Relaxed structures from a DFT study of the reaction O-H* + SiH3(NiPr2) → O-SiH3* + HNiPr2 (first ligand exchange) on α-quartz SiO2(0001) with 9.7 geminal silanols per nm²

They can include metastable forms and reference structures, such as a clean host or a free molecule. Learned potentials proposed many of the starting structures, and made any amorphous part.

A slab (C6H45NO84Si36), relaxed in r2SCAN+rVV10 with the first 56 atoms held:
172
Lattice="12.8783 0 0 -6.4392 11.153 0 0 0 27.5" pbc="T T F"
O 4.898 0.035 6
H 0.004 0.703 6.009
O 0.299 1.628 6
H 8.283 2.296 6.009
O 8.578 3.221 6
H 3.683 3.89 6.009
O 3.978 4.815 6
H -0.916 5.483 6.009
O -0.621 6.408 6
H 7.363 7.076 6.009
O 7.658 8.001 6
H 2.764 8.669 6.009
O 3.058 9.595 6
H -1.836 10.263 6.009
H 6.634 0.006 6.192
H 2.035 1.599 6.192
H 10.314 3.192 6.192
H 5.714 4.786 6.192
H 1.115 6.379 6.192
H -3.484 7.972 6.192
H 4.794 9.565 6.192
O 7.541 0.274 6.441
O 2.942 1.867 6.441
O -1.658 3.46 6.441
O 6.621 5.053 6.441
O 2.022 6.647 6.441
O -2.578 8.24 6.441
O 5.701 9.833 6.441
Si 4.106 0.968 7.098
Si -0.493 2.562 7.098
Si 7.786 4.155 7.098
Si 3.187 5.748 7.098
Si -1.413 7.341 7.098
Si 6.866 8.935 7.098
Si 2.267 10.528 7.098
O 9.677 0.513 7.697
O 5.077 2.107 7.697
O 0.478 3.7 7.697
O 8.757 5.293 7.697
O 4.157 6.887 7.697
O -0.442 8.48 7.697
O -5.042 10.073 7.697
O -0.869 1.538 8.291
O 7.41 3.131 8.291
O 2.81 4.724 8.291
O -1.789 6.317 8.291
O 6.49 7.911 8.291
O 1.891 9.504 8.291
O -2.709 11.097 8.291
Si 10.744 0.739 8.89
Si 6.144 2.333 8.89
Si 1.545 3.926 8.89
Si -3.054 5.519 8.89
Si 5.225 7.113 8.89
Si 0.625 8.706 8.89
Si -3.974 10.299 8.89
O 6.61 0.913 9.493
O 2.019 2.514 9.503
O 10.29 4.096 9.484
O 5.695 5.691 9.48
O 1.093 7.287 9.487
O -3.497 8.883 9.491
O 4.806 10.471 9.459
O 10.068 1.566 10.099
O 5.464 3.166 10.095
O 0.857 4.769 10.092
O 9.157 6.36 10.1
O 4.537 7.942 10.088
O -0.055 9.538 10.097
O -4.656 11.137 10.091
Si 1.745 1.472 10.709
Si 10.021 3.063 10.697
Si 5.423 4.66 10.692
Si 0.821 6.261 10.705
Si -3.764 7.854 10.708
Si 4.499 9.444 10.666
Si -0.109 11.031 10.703
O 3.031 9.689 11.282
O 4.873 0.073 11.371
O 0.286 1.677 11.375
O 8.562 3.257 11.363
O 3.972 4.864 11.373
O -0.612 6.495 11.414
O 7.654 8.062 11.373
O 7.459 0.112 11.839
O 2.878 1.694 11.841
O -1.716 3.304 11.818
O 6.568 4.901 11.807
O 1.973 6.494 11.817
O -2.629 8.099 11.835
O 5.61 9.658 11.817
Si 2.349 10.583 12.44
Si 4.166 0.984 12.506
Si -0.422 2.616 12.485
Si 7.86 4.207 12.468
Si 3.267 5.808 12.48
Si -1.334 7.429 12.526
Si 6.923 8.997 12.473
O 9.846 0.532 12.958
O 5.242 2.068 13.026
O 0.655 3.703 12.996
O 8.947 5.288 12.962
O 4.336 6.901 12.986
O -4.927 10.129 12.969
O -0.282 8.521 13.074
O 1.976 9.678 13.719
O 3.705 0.132 13.799
O -0.884 1.792 13.797
O 7.397 3.393 13.784
O 2.816 4.981 13.795
O -1.81 6.578 13.816
O 6.494 8.16 13.79
Si 10.738 0.886 14.264
Si 6.176 2.459 14.29
Si 1.57 4.072 14.282
Si -3.051 5.65 14.275
Si 5.249 7.251 14.277
Si 0.711 8.859 14.315
Si -4.032 10.446 14.286
O 6.963 1.242 15.005
O 2.303 2.838 15.024
O -2.296 4.408 14.993
O 5.989 5.993 14.98
O 1.411 7.579 15.026
O 5.032 10.79 14.988
H 1.008 6.692 15.133
H -3.853 8.273 15.116
O -3.476 9.171 15.08
O 1.513 0.288 15.242
H 6.617 0.329 15.158
H 8.848 1.593 15.243
H 1.901 1.95 15.157
H 10.174 3.535 15.166
H 5.58 5.123 15.163
H 7.899 6.278 15.229
H 4.63 9.918 15.166
H 0.561 0.089 15.258
O 9.807 1.78 15.269
H 4.298 3.158 15.292
O 5.252 3.351 15.309
H -0.317 4.798 15.253
O 0.639 4.985 15.278
O 8.849 6.495 15.276
H 3.372 7.938 15.278
O 4.327 8.131 15.304
O -0.052 9.834 15.354
H -0.274 9.607 16.324
H -1.948 11.149 16.273
H -1.014 7.299 16.357
H -2.49 7.833 17.148
C 4.452 0.319 17.312
C -1.528 7.355 17.319
H 3.47 0.76 17.491
H 5.2 1.099 17.463
H 1.233 7.423 17.54
H 2.093 9.791 17.637
H -1.717 6.334 17.657
N -0.521 9.537 17.971
H 7.261 0.626 18.125
H -2.596 9.588 18.059
C -0.668 8.092 18.34
C -1.786 10.295 18.256
Si 0.978 10.343 18.438
C 0.676 7.388 18.477
H 0.505 6.34 18.722
H 1.294 7.812 19.271
H -1.172 8.049 19.316
C -1.881 10.738 19.713
H 5.283 0.375 19.931
H 1.306 10.203 19.882
H -2.874 11.141 19.919
H -1.703 9.912 20.404

A slab (C6H45NO84Si36), relaxed in r2SCAN+rVV10 with the first 56 atoms held:
172
Lattice="12.8783 0 0 -6.4392 11.153 0 0 0 27.5" pbc="T T F"
O 4.898 0.035 6
H 0.004 0.703 6.009
O 0.299 1.628 6
H 8.283 2.296 6.009
O 8.578 3.221 6
H 3.683 3.89 6.009
O 3.978 4.815 6
H -0.916 5.483 6.009
O -0.621 6.408 6
H 7.363 7.076 6.009
O 7.658 8.001 6
H 2.764 8.669 6.009
O 3.058 9.595 6
H -1.836 10.263 6.009
H 6.634 0.006 6.192
H 2.035 1.599 6.192
H 10.314 3.192 6.192
H 5.714 4.786 6.192
H 1.115 6.379 6.192
H -3.484 7.972 6.192
H 4.794 9.565 6.192
O 7.541 0.274 6.441
O 2.942 1.867 6.441
O -1.658 3.46 6.441
O 6.621 5.053 6.441
O 2.022 6.647 6.441
O -2.578 8.24 6.441
O 5.701 9.833 6.441
Si 4.106 0.968 7.098
Si -0.493 2.562 7.098
Si 7.786 4.155 7.098
Si 3.187 5.748 7.098
Si -1.413 7.341 7.098
Si 6.866 8.935 7.098
Si 2.267 10.528 7.098
O 9.677 0.513 7.697
O 5.077 2.107 7.697
O 0.478 3.7 7.697
O 8.757 5.293 7.697
O 4.157 6.887 7.697
O -0.442 8.48 7.697
O -5.042 10.073 7.697
O -0.869 1.538 8.291
O 7.41 3.131 8.291
O 2.81 4.724 8.291
O -1.789 6.317 8.291
O 6.49 7.911 8.291
O 1.891 9.504 8.291
O -2.709 11.097 8.291
Si 10.744 0.739 8.89
Si 6.144 2.333 8.89
Si 1.545 3.926 8.89
Si -3.054 5.519 8.89
Si 5.225 7.113 8.89
Si 0.625 8.706 8.89
Si -3.974 10.299 8.89
O 6.615 0.913 9.487
O 2.015 2.505 9.484
O 10.298 4.1 9.484
O 5.696 5.693 9.486
O 1.097 7.284 9.481
O -3.501 8.88 9.487
O 4.776 10.472 9.483
O 10.069 1.574 10.097
O 5.465 3.169 10.094
O 0.869 4.76 10.097
O 9.147 6.354 10.096
O 4.548 7.948 10.096
O -0.05 9.537 10.097
O -4.654 11.134 10.095
Si 1.748 1.475 10.699
Si 10.031 3.069 10.699
Si 5.428 4.662 10.7
Si 0.83 6.255 10.698
Si -3.768 7.848 10.701
Si 4.51 9.443 10.699
Si -0.093 11.031 10.698
O 4.889 0.072 11.368
O 0.301 1.684 11.386
O 8.579 3.276 11.376
O 3.98 4.87 11.385
O -0.62 6.462 11.379
O 7.661 8.059 11.382
O 3.06 9.652 11.381
O 7.488 0.116 11.819
O 2.897 1.713 11.811
O -1.704 3.309 11.817
O 6.574 4.899 11.816
O 1.974 6.497 11.813
O -2.624 8.084 11.82
O 5.656 9.684 11.813
Si 4.193 1.026 12.473
Si -0.409 2.629 12.49
Si 7.872 4.219 12.483
Si 3.271 5.821 12.485
Si -1.326 7.404 12.488
Si 6.953 9.007 12.485
Si 2.349 10.594 12.487
O 9.853 0.541 12.991
O 5.282 2.112 12.956
O 0.659 3.725 12.998
O 8.941 5.313 12.988
O 4.338 6.92 12.986
O -0.258 8.499 12.994
O -4.856 10.103 12.988
O 3.743 0.217 13.798
O -0.868 1.807 13.805
O 7.423 3.39 13.797
O 2.816 5 13.802
O -1.777 6.575 13.801
O 6.499 8.185 13.801
O 1.9 9.768 13.803
Si 10.762 0.899 14.287
Si 6.167 2.483 14.262
Si 1.571 4.089 14.289
Si -3.035 5.68 14.285
Si 5.251 7.274 14.279
Si 0.651 8.862 14.289
Si -3.946 10.463 14.282
O 6.896 1.246 15.006
O 2.321 2.841 14.998
O -2.312 4.433 15.02
O 5.995 6.015 14.973
O 1.392 7.614 15.005
O -3.209 9.215 14.998
O 5.063 10.804 15
H 6.491 0.374 15.188
H 1.916 1.97 15.183
H 4.257 3.194 15.215
O 5.213 3.39 15.231
H 10.161 3.558 15.185
H 5.575 5.15 15.151
H 0.982 6.749 15.202
H -3.619 8.345 15.179
H 4.656 9.936 15.194
H 0.619 0.016 15.292
O 1.571 0.216 15.286
H 8.881 1.6 15.289
O 9.834 1.798 15.293
H -0.307 4.782 15.298
O 0.646 4.977 15.304
H 7.968 6.387 15.289
O 8.919 6.597 15.274
H 3.38 7.957 15.309
O 4.332 8.162 15.298
H -1.229 9.564 15.289
O -0.276 9.762 15.293
H 6.989 4.392 17.021
H 4.323 5.808 17.091
H 2.947 4.74 17.451
H 5.039 3.492 17.639
H 9.293 4.817 17.701
H 8.381 2.486 17.761
C 3.833 5.223 17.873
C 7.24 4.303 18.091
H 8.298 6.207 18.122
H 6.69 2.193 18.17
C 8.477 5.153 18.342
C 7.547 2.833 18.378
C 4.795 4.183 18.449
H 3.493 5.917 18.645
N 6.082 4.776 18.86
H 3.23 2.882 19.193
H 7.821 2.709 19.428
H 8.813 5.063 19.378
H 6.498 7.37 19.499
C 4.135 3.371 19.561
H 4.817 2.606 19.934
Si 6.167 6.021 20.043
H 3.851 4.01 20.399
H 4.831 6.116 20.676
H 7.166 5.74 21.107

A slab (C6H45NO84Si36), relaxed in r2SCAN+rVV10 with the first 56 atoms held:
172
Lattice="12.8783 0 0 -6.4392 11.153 0 0 0 27.5" pbc="T T F"
O 4.898 0.035 6
H 0.004 0.703 6.009
O 0.299 1.628 6
H 8.283 2.296 6.009
O 8.578 3.221 6
H 3.683 3.89 6.009
O 3.978 4.815 6
H -0.916 5.483 6.009
O -0.621 6.408 6
H 7.363 7.076 6.009
O 7.658 8.001 6
H 2.764 8.669 6.009
O 3.058 9.595 6
H -1.836 10.263 6.009
H 6.634 0.006 6.192
H 2.035 1.599 6.192
H 10.314 3.192 6.192
H 5.714 4.786 6.192
H 1.115 6.379 6.192
H -3.484 7.972 6.192
H 4.794 9.565 6.192
O 7.541 0.274 6.441
O 2.942 1.867 6.441
O -1.658 3.46 6.441
O 6.621 5.053 6.441
O 2.022 6.647 6.441
O -2.578 8.24 6.441
O 5.701 9.833 6.441
Si 4.106 0.968 7.098
Si -0.493 2.562 7.098
Si 7.786 4.155 7.098
Si 3.187 5.748 7.098
Si -1.413 7.341 7.098
Si 6.866 8.935 7.098
Si 2.267 10.528 7.098
O 9.677 0.513 7.697
O 5.077 2.107 7.697
O 0.478 3.7 7.697
O 8.757 5.293 7.697
O 4.157 6.887 7.697
O -0.442 8.48 7.697
O -5.042 10.073 7.697
O -0.869 1.538 8.291
O 7.41 3.131 8.291
O 2.81 4.724 8.291
O -1.789 6.317 8.291
O 6.49 7.911 8.291
O 1.891 9.504 8.291
O -2.709 11.097 8.291
Si 10.744 0.739 8.89
Si 6.144 2.333 8.89
Si 1.545 3.926 8.89
Si -3.054 5.519 8.89
Si 5.225 7.113 8.89
Si 0.625 8.706 8.89
Si -3.974 10.299 8.89
O 6.616 0.913 9.488
O 2.017 2.506 9.486
O 10.295 4.099 9.484
O 5.705 5.694 9.481
O 1.095 7.284 9.479
O -3.503 8.88 9.487
O 4.777 10.473 9.486
O 10.062 1.572 10.094
O 5.468 3.169 10.095
O 0.869 4.761 10.096
O 9.148 6.354 10.097
O 4.548 7.947 10.097
O -0.05 9.539 10.098
O -4.653 11.133 10.095
Si 1.747 1.474 10.699
Si 10.022 3.067 10.697
Si 5.431 4.664 10.695
Si 0.83 6.257 10.697
Si -3.769 7.848 10.701
Si 4.509 9.441 10.7
Si -0.091 11.034 10.701
O 4.896 0.085 11.378
O 0.294 1.679 11.375
O 8.57 3.276 11.373
O 3.978 4.882 11.363
O -0.62 6.463 11.379
O 7.659 8.054 11.383
O 3.059 9.649 11.382
O 7.491 0.117 11.82
O 2.89 1.708 11.819
O -1.716 3.301 11.818
O 6.57 4.9 11.82
O 1.976 6.507 11.809
O -2.625 8.085 11.819
O 5.654 9.679 11.817
Si 4.188 1.029 12.486
Si -0.414 2.625 12.48
Si 7.867 4.217 12.485
Si 3.273 5.822 12.474
Si -1.328 7.405 12.487
Si 6.95 8.998 12.488
Si 2.35 10.591 12.489
O 9.858 0.535 12.993
O 5.26 2.123 12.986
O 0.65 3.728 12.974
O 8.94 5.309 12.99
O 4.341 6.911 12.993
O -0.259 8.499 12.996
O -4.859 10.094 12.993
O 3.74 0.204 13.802
O -0.858 1.802 13.8
O 7.42 3.387 13.797
O 2.816 4.982 13.773
O -1.78 6.577 13.8
O 6.497 8.177 13.805
O 1.9 9.766 13.804
Si 10.77 0.895 14.285
Si 6.167 2.485 14.281
Si 1.571 4.079 14.263
Si -3.031 5.672 14.284
Si 5.25 7.266 14.289
Si 0.652 8.858 14.289
Si -3.949 10.451 14.286
O 6.905 1.239 15.003
O 2.313 2.817 14.951
O -2.291 4.426 15.005
O 5.999 6.016 14.993
O 1.389 7.609 15.007
O -3.212 9.201 15.003
O 5.07 10.799 15.001
H 1.903 1.948 15.138
H 6.497 0.369 15.188
H 10.183 3.552 15.182
H 5.577 5.158 15.201
H 0.986 6.735 15.18
H -3.621 8.33 15.183
H 4.661 9.931 15.188
H 0.612 0.005 15.287
O 1.566 0.199 15.294
H 8.892 1.601 15.285
O 9.846 1.796 15.292
H 4.287 3.197 15.28
O 5.243 3.387 15.283
H -0.316 4.77 15.252
O 0.638 4.967 15.275
H 7.967 6.377 15.28
O 8.922 6.574 15.288
H 3.383 7.945 15.327
O 4.332 8.164 15.302
H -1.227 9.562 15.289
O -0.273 9.757 15.297
H 3.266 5.394 16.425
H 0.711 2.755 17.022
H 3.183 1.494 17.412
H 4.731 2.298 17.716
Si 3.559 5.186 17.874
C 0.389 2.954 18.044
H -0.676 3.197 18.032
H 5.006 4.896 18.001
H 0.969 4.996 18.033
C 3.886 1.792 18.191
N 2.643 3.905 18.545
H 3.259 6.494 18.525
H 0.508 2.038 18.625
C 1.19 4.11 18.642
H 4.266 0.892 18.68
C 3.208 2.717 19.2
H 2.363 2.173 19.631
H 5.04 3.583 19.982
C 0.747 4.41 20.074
H -0.325 4.617 20.112
C 4.149 3.071 20.35
H 1.282 5.276 20.468
H 0.943 3.559 20.73
H 4.477 2.168 20.87
H 3.653 3.723 21.069

A slab (C6H45NO84Si36), relaxed in r2SCAN+rVV10 with the first 56 atoms held:
172
Lattice="12.8783 0 0 -6.4392 11.153 0 0 0 27.5" pbc="T T F"
O 4.898 0.035 6
H 0.004 0.703 6.009
O 0.299 1.628 6
H 8.283 2.296 6.009
O 8.578 3.222 6
H 3.683 3.89 6.009
O 3.978 4.815 6
H -0.916 5.483 6.009
O -0.621 6.408 6
H 7.363 7.076 6.009
O 7.658 8.001 6
H 2.764 8.669 6.009
O 3.058 9.595 6
H -1.836 10.263 6.009
H 6.634 0.006 6.192
H 2.035 1.599 6.192
H 10.314 3.192 6.192
H 5.714 4.786 6.192
H 1.115 6.379 6.192
H -3.484 7.972 6.192
H 4.794 9.565 6.192
O 7.541 0.274 6.441
O 2.942 1.867 6.441
O -1.658 3.46 6.441
O 6.621 5.054 6.441
O 2.022 6.647 6.441
O -2.578 8.24 6.441
O 5.701 9.833 6.441
Si 4.106 0.968 7.098
Si -0.493 2.562 7.098
Si 7.786 4.155 7.098
Si 3.186 5.748 7.098
Si -1.413 7.342 7.098
Si 6.866 8.935 7.098
Si 2.267 10.528 7.098
O 9.677 0.514 7.697
O 5.077 2.107 7.697
O 0.478 3.7 7.697
O 8.757 5.293 7.697
O 4.157 6.887 7.697
O -0.442 8.48 7.697
O -5.042 10.073 7.697
O -0.869 1.538 8.291
O 7.41 3.131 8.291
O 2.81 4.724 8.291
O -1.789 6.317 8.291
O 6.49 7.911 8.291
O 1.891 9.504 8.291
O -2.709 11.097 8.291
Si 10.744 0.739 8.89
Si 6.144 2.333 8.89
Si 1.545 3.926 8.89
Si -3.054 5.519 8.89
Si 5.224 7.113 8.89
Si 0.625 8.706 8.89
Si -3.974 10.299 8.89
O 6.612 0.915 9.497
O 2.018 2.513 9.502
O 10.29 4.096 9.486
O 5.693 5.691 9.481
O 1.093 7.287 9.488
O -3.497 8.882 9.489
O 4.809 10.471 9.458
O 10.067 1.566 10.099
O 5.461 3.167 10.093
O 0.858 4.769 10.092
O 9.155 6.36 10.098
O 4.537 7.943 10.089
O -0.056 9.54 10.095
O -4.656 11.136 10.091
Si 1.743 1.472 10.708
Si 10.021 3.063 10.698
Si 5.421 4.661 10.694
Si 0.821 6.261 10.706
Si -3.766 7.854 10.706
Si 4.501 9.445 10.665
Si -0.109 11.031 10.705
O 3.032 9.691 11.276
O 4.873 0.076 11.372
O 0.284 1.676 11.374
O 8.562 3.259 11.365
O 3.971 4.864 11.376
O -0.614 6.492 11.411
O 7.654 8.066 11.373
O 7.458 0.106 11.844
O 2.877 1.696 11.84
O -1.717 3.301 11.819
O 6.567 4.902 11.807
O 1.972 6.495 11.818
O -2.629 8.098 11.832
O 5.611 9.661 11.818
Si 2.349 10.575 12.441
Si 4.166 0.99 12.505
Si -0.423 2.612 12.486
Si 7.859 4.209 12.47
Si 3.265 5.807 12.483
Si -1.336 7.427 12.523
Si 6.925 9.002 12.474
O 9.844 0.524 12.964
O 5.241 2.077 13.02
O 0.653 3.699 12.996
O 8.943 5.293 12.966
O 4.334 6.9 12.991
O -4.928 10.136 12.969
O -0.282 8.518 13.068
O 1.983 9.657 13.712
O 3.709 0.141 13.801
O -0.884 1.784 13.796
O 7.397 3.394 13.785
O 2.81 4.981 13.797
O -1.81 6.575 13.813
O 6.495 8.162 13.79
Si 10.738 0.879 14.268
Si 6.171 2.465 14.288
Si 1.566 4.068 14.283
Si -3.049 5.647 14.277
Si 5.252 7.251 14.279
Si 0.707 8.857 14.31
Si -4.02 10.441 14.283
O 6.947 1.245 15.009
O 2.304 2.835 15.021
O -2.288 4.4 14.981
O 5.993 5.994 14.981
O 1.384 7.582 15.05
O -3.438 9.155 15.038
O 5.031 10.787 14.997
H 6.597 0.33 15.145
H -3.845 8.277 15.138
H 8.848 1.592 15.244
H 1.906 1.947 15.165
H 10.179 3.531 15.163
H -0.328 4.785 15.238
H 5.583 5.124 15.163
H 7.908 6.269 15.245
H 0.977 6.697 15.152
H 4.63 9.913 15.171
H 0.575 0.071 15.273
O 1.528 0.267 15.258
O 9.808 1.777 15.271
H 4.293 3.168 15.286
O 5.247 3.361 15.303
O 0.627 4.972 15.281
O 8.859 6.482 15.294
H 3.378 7.937 15.291
O 4.332 8.132 15.308
O -0.065 9.844 15.334
H -1.408 7.728 16.226
H -0.184 9.629 16.323
H -2.073 10.857 16.554
H -1.336 6.264 17.22
C -1.428 7.351 17.248
H 2.284 9.399 17.32
H 5.398 0.863 17.413
C 4.605 0.119 17.532
H -2.413 7.579 17.659
H 0.644 7.573 17.675
H 7.766 0.391 17.95
H 3.719 0.633 17.911
N -0.231 9.424 17.971
C -0.302 7.935 18.095
Si 1.367 10.096 18.253
C -1.414 10.171 18.5
H -2.229 9.446 18.553
C -0.402 7.443 19.536
H -0.349 6.354 19.557
H 1.875 9.907 19.637
H 6.002 0.383 19.881
C -1.188 10.741 19.899
H -1.354 7.734 19.985
H 0.407 7.834 20.156
H 4.326 0.029 20.275
H -0.862 9.978 20.605

A slab (H30O84Si36), relaxed in r2SCAN+rVV10 with the first 56 atoms held:
150
Lattice="12.8783 0 0 -6.4392 11.153 0 0 0 27.5" pbc="T T F"
O 4.898 0.035 6
H 0.004 0.703 6.009
O 0.299 1.628 6
H 8.283 2.296 6.009
O 8.578 3.221 6
H 3.683 3.89 6.009
O 3.978 4.815 6
H -0.916 5.483 6.009
O -0.621 6.408 6
H 7.363 7.076 6.009
O 7.658 8.001 6
H 2.764 8.669 6.009
O 3.058 9.595 6
H -1.836 10.263 6.009
H 6.634 0.006 6.192
H 2.035 1.599 6.192
H 10.314 3.192 6.192
H 5.714 4.786 6.192
H 1.115 6.379 6.192
H -3.484 7.972 6.192
H 4.794 9.565 6.192
O 7.541 0.274 6.441
O 2.942 1.867 6.441
O -1.658 3.46 6.441
O 6.621 5.053 6.441
O 2.022 6.647 6.441
O -2.578 8.24 6.441
O 5.701 9.833 6.441
Si 4.106 0.968 7.098
Si -0.493 2.562 7.098
Si 7.786 4.155 7.098
Si 3.187 5.748 7.098
Si -1.413 7.341 7.098
Si 6.866 8.935 7.098
Si 2.267 10.528 7.098
O 9.677 0.513 7.697
O 5.077 2.107 7.697
O 0.478 3.7 7.697
O 8.757 5.293 7.697
O 4.157 6.887 7.697
O -0.442 8.48 7.697
O -5.042 10.073 7.697
O -0.869 1.538 8.291
O 7.41 3.131 8.291
O 2.81 4.724 8.291
O -1.789 6.317 8.291
O 6.49 7.911 8.291
O 1.891 9.504 8.291
O -2.709 11.097 8.291
Si 10.744 0.739 8.89
Si 6.144 2.333 8.89
Si 1.545 3.926 8.89
Si -3.054 5.519 8.89
Si 5.225 7.113 8.89
Si 0.625 8.706 8.89
Si -3.974 10.299 8.89
O 6.616 0.913 9.488
O 2.018 2.511 9.495
O 10.293 4.098 9.485
O 5.7 5.693 9.482
O 1.095 7.287 9.487
O -3.495 8.882 9.486
O 4.786 10.47 9.472
O 10.067 1.57 10.097
O 5.466 3.167 10.094
O 0.862 4.768 10.093
O 9.154 6.359 10.098
O 4.537 7.943 10.09
O -0.053 9.539 10.096
O -4.659 11.134 10.089
Si 1.74 1.471 10.702
Si 10.024 3.066 10.698
Si 5.429 4.662 10.695
Si 0.828 6.261 10.706
Si -3.764 7.854 10.704
Si 4.498 9.44 10.682
Si -0.103 11.033 10.699
O 3.037 9.664 11.33
O 4.88 0.083 11.364
O 0.281 1.678 11.365
O 8.568 3.264 11.369
O 3.978 4.867 11.371
O -0.606 6.491 11.412
O 7.659 8.067 11.373
O 7.469 0.113 11.832
O 2.874 1.696 11.832
O -1.713 3.306 11.818
O 6.572 4.9 11.813
O 1.981 6.497 11.816
O -2.623 8.097 11.825
O 5.624 9.666 11.816
Si 4.17 1.002 12.491
Si -0.417 2.617 12.481
Si 7.866 4.21 12.478
Si 3.274 5.809 12.481
Si -1.335 7.424 12.519
Si 6.937 9.008 12.474
Si 2.346 10.586 12.462
O 9.849 0.529 12.974
O 5.239 2.1 12.995
O 0.663 3.702 12.984
O 8.946 5.293 12.981
O 4.345 6.902 12.988
O -4.908 10.139 12.965
O -0.283 8.524 13.06
O 3.733 0.154 13.794
O -0.869 1.787 13.792
O 7.404 3.382 13.788
O 2.823 4.975 13.79
O -1.8 6.577 13.814
O 6.506 8.169 13.79
O 1.934 9.722 13.765
Si 10.758 0.881 14.272
Si 6.157 2.476 14.275
Si 1.578 4.061 14.274
Si -3.036 5.65 14.288
Si 5.264 7.256 14.276
Si 0.706 8.824 14.306
Si -3.988 10.437 14.273
O 6.913 1.23 14.986
O 2.32 2.821 14.995
O -2.272 4.403 14.983
O 6.005 5.998 14.976
O 1.429 7.547 14.986
O -3.361 9.141 14.976
O 5.053 10.783 14.986
H 1.022 6.667 15.14
H -3.784 8.279 15.14
H 6.515 0.358 15.152
H 1.919 1.941 15.166
H 10.196 3.538 15.181
H 5.586 5.136 15.171
H 4.648 9.914 15.175
H 0.609 0.038 15.294
O 1.561 0.235 15.271
H 8.88 1.59 15.267
O 9.835 1.779 15.281
H 4.283 3.175 15.282
O 5.238 3.369 15.29
H -0.304 4.776 15.267
O 0.652 4.967 15.277
H 7.932 6.285 15.272
O 8.883 6.497 15.304
H 3.391 7.925 15.297
O 4.341 8.139 15.299
O -0.106 9.697 15.416
H -1.445 7.971 16.789
Si -0.828 9.313 16.864
H -1.818 10.37 17.152
H 0.222 9.315 17.909

A slab (H30O84Si36), relaxed in r2SCAN+rVV10 with the first 56 atoms held:
150
Lattice="12.8783 0 0 -6.4392 11.153 0 0 0 27.5" pbc="T T F"
O 4.898 0.035 6
H 0.004 0.703 6.009
O 0.299 1.628 6
H 8.283 2.296 6.009
O 8.578 3.221 6
H 3.683 3.89 6.009
O 3.978 4.815 6
H -0.916 5.483 6.009
O -0.621 6.408 6
H 7.363 7.076 6.009
O 7.658 8.001 6
H 2.764 8.669 6.009
O 3.058 9.595 6
H -1.836 10.263 6.009
H 6.634 0.006 6.192
H 2.035 1.599 6.192
H 10.314 3.192 6.192
H 5.714 4.786 6.192
H 1.115 6.379 6.192
H -3.484 7.972 6.192
H 4.794 9.565 6.192
O 7.541 0.274 6.441
O 2.942 1.867 6.441
O -1.658 3.46 6.441
O 6.621 5.053 6.441
O 2.022 6.647 6.441
O -2.578 8.24 6.441
O 5.701 9.833 6.441
Si 4.106 0.968 7.098
Si -0.493 2.562 7.098
Si 7.786 4.155 7.098
Si 3.187 5.748 7.098
Si -1.413 7.341 7.098
Si 6.866 8.935 7.098
Si 2.267 10.528 7.098
O 9.677 0.513 7.697
O 5.077 2.107 7.697
O 0.478 3.7 7.697
O 8.757 5.293 7.697
O 4.157 6.887 7.697
O -0.442 8.48 7.697
O -5.042 10.073 7.697
O -0.869 1.538 8.291
O 7.41 3.131 8.291
O 2.81 4.724 8.291
O -1.789 6.317 8.291
O 6.49 7.911 8.291
O 1.891 9.504 8.291
O -2.709 11.097 8.291
Si 10.744 0.739 8.89
Si 6.144 2.333 8.89
Si 1.545 3.926 8.89
Si -3.054 5.519 8.89
Si 5.225 7.113 8.89
Si 0.625 8.706 8.89
Si -3.974 10.299 8.89
O 6.615 0.911 9.481
O 2.016 2.503 9.475
O 10.277 4.096 9.49
O 5.696 5.692 9.482
O 1.106 7.286 9.481
O -3.502 8.88 9.488
O 4.784 10.476 9.49
O 10.062 1.574 10.095
O 5.469 3.168 10.095
O 0.871 4.761 10.097
O 9.148 6.355 10.095
O 4.551 7.949 10.097
O -0.053 9.537 10.096
O -4.653 11.134 10.096
Si 1.752 1.478 10.695
Si 10.017 3.065 10.707
Si 5.433 4.663 10.699
Si 0.839 6.257 10.697
Si -3.769 7.848 10.701
Si 4.513 9.442 10.702
Si -0.09 11.033 10.696
O 4.895 0.08 11.37
O 0.304 1.692 11.378
O 8.576 3.26 11.414
O 3.983 4.869 11.38
O -0.615 6.472 11.365
O 7.657 8.049 11.381
O 3.062 9.651 11.377
O 7.498 0.119 11.808
O 2.902 1.723 11.802
O -1.705 3.314 11.809
O 6.582 4.909 11.808
O 1.981 6.491 11.817
O -2.628 8.082 11.822
O 5.654 9.673 11.827
Si 4.199 1.041 12.47
Si -0.405 2.642 12.478
Si 7.855 4.214 12.507
Si 3.273 5.804 12.491
Si -1.323 7.405 12.478
Si 6.951 8.988 12.491
Si 2.354 10.598 12.483
O 9.871 0.534 12.984
O 5.286 2.126 12.954
O 0.655 3.746 12.981
O 8.928 5.312 13.009
O 4.344 6.9 12.997
O -0.262 8.505 12.988
O -4.854 10.073 13.006
O 3.737 0.227 13.788
O -0.856 1.822 13.795
O 7.368 3.434 13.833
O 2.82 4.979 13.801
O -1.76 6.56 13.785
O 6.494 8.145 13.8
O 1.904 9.761 13.79
Si 10.77 0.92 14.279
Si 6.176 2.427 14.284
Si 1.567 4.081 14.282
Si -3.018 5.676 14.282
Si 5.192 7.325 14.304
Si 0.656 8.857 14.278
Si -3.936 10.463 14.287
O 7.039 1.174 14.86
O 2.287 2.815 14.98
O -2.304 4.438 15.032
O 1.412 7.607 14.975
O -3.17 9.231 15.006
O 5.073 10.836 15.012
H 6.617 0.345 15.16
H 8.873 1.615 15.228
H 1.874 1.949 15.173
H 10.168 3.562 15.197
O 5.786 6.093 15.166
H 7.992 6.498 15.183
H 1.009 6.739 15.181
H 3.293 8.075 15.22
O 4.249 8.277 15.24
H -3.563 8.354 15.19
H 4.645 9.975 15.194
H 0.609 0 15.276
O 1.564 0.194 15.293
O 9.827 1.822 15.263
H 4.245 3.012 15.264
H -0.3 4.789 15.304
O 0.653 4.985 15.297
O 8.948 6.617 15.274
H -1.216 9.573 15.288
O -0.256 9.739 15.306
O 5.205 3.067 15.405
Si 5.61 5.629 16.757
H 4.256 5.094 17.009
H 6.683 4.667 17.066
H 5.807 6.847 17.584
